DFT results

When a Hf-for-Co substitution (Hf_{Co}) in Co1 Ge1 Mn2 (space group F4̄3m) (1 in every 8 substituted) is calculated with DFT (r2SCAN), the cell parameter a is 5.952 angstrom, the mean distance between the dopant and its 8 nearest neighbours is 2.765 angstrom and the ΔV/V (per-atom volumes) is 0.252 %. We ran DFT (r2SCAN) on La1 Li1 Sn2 (space group Cmcm) and found that its cell parameter a is 4.627 angstrom, its b is 19.26 angstrom and its cell parameter along the c axis is 4.545 angstrom. When As1 Cu1 Zr4 (space group P4/mcc) is calculated with DFT (r2SCAN), the cell parameter a is 6.545 angstrom, the cell parameter along the c axis is 5.471 angstrom, the crystallographic density D_x is 7.133 g/cm3, the mean NN distance is 2.784 angstrom and the separation of the closest pair of atoms is 2.736 angstrom. When a Ca-for-Sr substitution (Ca_{Sr}) (site 1 of 2) in Cu1 Ga1 Sr2 (space group R3m) (1 in every 14 substituted) is calculated with DFT (r2SCAN), the cell parameter a is 4.386 angstrom, the cell parameter along the c axis is 23.92 angstrom, the mean distance between the dopant and its 6 nearest neighbours is 3.101 angstrom and the ΔV/V (per-atom volumes) is -1.169 %. We ran DFT (r2SCAN) on a Br-for-S substitution (Br_{S}) in Au1 Ga1 S2 (space group R3̄m) (Br doping level: 7.14%) and found that its cell parameter a is 3.622 angstrom, its cell parameter along the c axis is 21.68 angstrom, its mean distance between the dopant and its 4 nearest neighbours is 2.687 angstrom and its ΔV/V (per-atom volumes) is 1.773 %. We ran DFT (r2SCAN) on a Si-for-N substitution (Si_{N}) (next to 4 In and 2 Sc) in In3 N6 Sc2 Y1 (space group Pmmm) (1 in every 24 substituted) and found that its cell parameter a is 3.305 angstrom, its b is 4.766 angstrom, its cell parameter along the c axis is 9.922 angstrom, its mean distance between the dopant and its 6 nearest neighbours is 2.547 angstrom and its ΔV/V (per-atom volumes) is 3.455 %. We ran DFT (r2SCAN) on a Sb-for-As substitution (Sb_{As}) in As1 In6 N2 P3 (space group Cm) (1 in every 4 substituted) and found that its cell parameter a is 6.878 angstrom, its b is 12.00 angstrom, its cell parameter along the c axis is 6.905 angstrom, its mean distance between the dopant and its 4 nearest neighbours is 2.791 angstrom and its ΔV/V (per-atom volumes) is 0.816 %. We ran DFT (r2SCAN) on an Ir-for-Si substitution (Ir_{Si}) in wurtzite carborundum (Ir doping level: 6.25%) and found that its cell parameter a is 3.097 angstrom, its cell parameter along the c axis is 5.063 angstrom, its mean distance between the dopant and its 4 nearest neighbours is 2.027 angstrom and its ΔV/V (per-atom volumes) is 1.888 %. We ran DFT (r2SCAN) on a Ge-for-P substitution (Ge_{P}) (site 5 of 6) in As1 Nb3 P3 Ta1 (space group Cm) (1 in every 12 substituted) and found that its cell parameter a is 15.31 angstrom, its b is 3.391 angstrom, its cell parameter along the c axis is 12.01 angstrom, its mean distance between the dopant and its 6 nearest neighbours is 2.601 angstrom and its ΔV/V (per-atom volumes) is 0.708 %. When a (0001)-oriented film of germanium(IV) nitride (slab thickness of about 8 Å) is calculated with DFT-PBEsol, the cell parameter a is 8.093 angstrom, the mean NN distance is 1.812 angstrom and the separation of the outermost nuclei along the surface normal is 6.902 angstrom. When a Bi-for-Pb substitution (Bi_{Pb}) in Ag1 Br4 Cl1 Pb2 (space group C2/m) (1 in every 6 substituted) is calculated with DFT (r2SCAN), the cell parameter a is 13.62 angstrom, the b is 4.169 angstrom, the cell parameter along the c axis is 9.872 angstrom, the mean distance between the dopant and its 8 nearest neighbours is 3.346 angstrom and the ΔV/V (per-atom volumes) is 7.888 %. We ran DFT (r2SCAN) on a Rh-for-Co substitution (Rh_{Co}) in Au1 Co1 S2 (space group R3̄m) (1 in every 7 substituted) and found that its cell parameter a is 3.385 angstrom, its cell parameter along the c axis is 20.72 angstrom, its mean distance between the dopant and its 6 nearest neighbours is 2.338 angstrom and its ΔV/V (per-atom volumes) is 1.870 %. When a Ni-for-Al substitution (Ni_{Al}) (site 2 of 3) in aluminium tetraoxycarbide (space group Cmc2₁) (1 in every 24 substituted) is calculated with hybrid DFT (HSE06), the cell parameter a is 5.754 angstrom, the b is 8.549 angstrom, the cell parameter along the c axis is 9.112 angstrom, the mean distance between the dopant and its 4 nearest neighbours is 1.905 angstrom and the ΔV/V (per-atom volumes) is 0.495 %. We ran DFT (r2SCAN) on Lu3 O6 Sc1 (space group R3̄) and found that its cell parameter a is 9.297 angstrom and its cell parameter along the c axis is 10.82 angstrom. We ran DFT (r2SCAN) on a Si-for-vanadium substitution (Si_{V}) in A15-type V₃Ge (1 in every 24 substituted) and found that its cell parameter a is 4.735 angstrom, its mean distance between the dopant and its 14 nearest neighbours is 2.779 angstrom and its ΔV/V (per-atom volumes) is -0.050 %. When Cu15 Ni1 (space group P6̄m2) is calculated with DFT (r2SCAN), the cell parameter a is 5.041 angstrom and the cell parameter along the c axis is 8.273 angstrom.